Q: What does non-spin-polarized r²SCAN+rVV10//rev-vdW-DF2 in VASP give for the reaction RhCl2* → RhCl* + Cl* on RhAl(110) (remark: the same calculation in rev-vdW-DF2 missed its lab check; these minima needn't be the lowest)?
A: The forward barrier height from the neighbouring reactant-side minimum to the transition state is 0.354 eV and the reverse activation barrier from the local minimum immediately after the transition state is 0.067 eV.

Q: What does LAK ΔSCF on r²SCAN geometries give for a Ga atom (neighbours O at 1.82, 1.84, 1.85 and 1.87 Å; nearest metal Ga at 3.16 Å) in amorphous InGaZnO_x (In/Ga/Zn molar ratio 2/2/1) (defect-free quenched configuration #3) (remark: not checked against measurements; a learned potential made the glass)?
A: The Ga 2p BE shift vs. mean Ga BE of the defect-free film is -0.18 eV.

Task: estimate the r²SCAN ΔSCF on HSE06 geometries result for an O atom (bonded to 3 Al at 1.84 to 1.90 Å; 4.2 Å from the defect's centre; 5.3 Å into the amorphous Al2O3 from the interface at the N face (000-1) of GaN) at an O vacancy (charge +2; 4.8 Å into the amorphous Al2O3 from the interface at the Ga face (0001) of GaN) in a stack of Al2O3 on GaN(0001) (remark: atoms' shifts narrowly missed their lab check; one small model of the interface; the glass has partly ordered; includes a wider rearrangement of the stack).
Answer: O 1s CLS vs. the same atom with the defect absent 1.09 eV

Task: estimate the transition-state theory on PBE0-D3(BJ) on r²SCAN+rVV10 geometries result for one HF molecule in amorphous SiO$_{2}$ (densified) (remark: not checked against measurements; the glass is a bond-switching model; uncertain by an order of magnitude or more; a real film may be far more permeable; in some cells a lower path may be missing).
Answer: log10 permeability in mol/(m s Pa) at 200 °C (dilute-gas limit, median of 5 cells) -23.4, log10 permeability in mol/(m s Pa) at 400 °C (dilute-gas limit, median of 5 cells) -21.0 and log10 permeability in mol/(m s Pa) at 900 °C (dilute-gas limit, median of 5 cells) -18.5

Q: What does ωB97M-V//ωB97X-D3(BJ) give for the gas-phase ion-pair formation e⁻ + GeH3(SiMe3) → GeH3⁻ + SiMe3⁺ + e⁻ (remark: not checked against measurements)?
A: The thermodynamic threshold (T = 0 K) is 7.69 eV.

Task: estimate the DFT (PBEsol) result for wurtzite AlN with Sc on 8.33% of the cation sites ((0001) film at -3% biaxial strain, one quasi-random Al44Sc4N48 cell, uniform polarization reversal through the layered hexagonal structure) (remark: the same calculation in r2SCAN+rVV10 missed its lab check; real films switch at far lower fields).
Answer: intrinsic switching field from the maximum slope of the energy path, forward 45.8 MV/cm and homogeneous-switching coercive field from the path's steepest slope, backward 45.8 MV/cm

Q: What does rev-vdW-DF2//r²SCAN+rVV10 give for the reaction H* + H* → H2(g) (recombinative desorption) at neighbouring atoms of two dimers in one row (Si-H and Si-H) on H-covered Si(001)-2×1 (2.36 nm² cell) (remark: r2SCAN+rVV10 missed its lab check on barriers)?
A: The activation energy E$_{a}$ is 2.08 eV, the reverse barrier from the adsorbed products is -0.08 eV and the ΔE‡_overall, largest rise from any state to a subsequent one, desorption step included is 2.24 eV.

Task: estimate the HSE06-D3//r²SCAN+rVV10 result for Zr(NMe2)4 adsorbed on hydroxylated wurtzite ZnO(10-10), with 3.0 terminal OH, 3.0 bridging OH and 3.0 H2O per nm² (0.75 intact molecules per nm²) (remark: not checked against measurements; the gap nearly closes, so it's sensitive to the cell and method; at best metastable, as a reacted form is lower in r2SCAN+rVV10; a bond of the surface opens).
Answer: adsorption energy, defined as E(adsorbate/surface) − E(surface) − E(free adsorbate) -1.35 eV

Task: estimate the DFT (PBEsol) result for P42/nmc HfO$_{2}$ containing 12.5 cation% Al, 6.25 cation% Ti and compensating vacancies on 3.12% of O sites (zero external stress, random alloy modelled by one Hf$_{26}$Al$_{4}$Ti$_{2}$O$_{62}$ SQS) (remark: not checked against measurements; the tetragonal cell is distorted, and is tetragonal only on average).
Answer: smallest pseudocubic lattice constant 5.014 Å, pseudocubic lattice parameter b$_{pc}$, with a$_{pc}$ ≤ b$_{pc}$ ≤ c$_{pc}$ 5.022 Å and longest pseudocubic axis 5.148 Å

Task: estimate the B2GP-PLYP-D3(BJ)//ωB97X-D3(BJ) result for the gas-phase ion-pair formation e⁻ + nHexNH2 → CH3CH2CH2CH2CH2CH2NH⁺ (rearranged) + H⁻ + e⁻ (parent molecule: hexylamine) (remark: not checked against measurements).
Answer: thermodynamic threshold (T = 0 K) 8.72 eV

Q: What does r²SCAN+rVV10 give for the band of the rock of CH3 bonded to N (mixed with the rock of CH3 bonded to C; the lower in wavenumber of 2 such; 4 modes per cell) at the reacting site after the step Ge-H* + Hf(NEtMe)4 → Ge-Hf(NEtMe)3* + HNEtMe on Ge(100)-(2×1), with one H on each dimer atom (1.3 nm² cell) (remark: the product may have lower forms)?
A: The intensity-weighted centroid of the harmonic frequencies is 1108 cm-1 and the harmonic wavenumber after deuteration (H → D) is 876 cm-1.

Q: What does DFT (r2SCAN) give for antiperovskite Y$_{3}$InC (r2SCAN lattice parameters and atomic positions) (remark: its Fermi surface is small, so slight doping could change this greatly)?
A: The v$_{F}$ (Fermi-surface average) is 2.85 ×10⁵ m/s.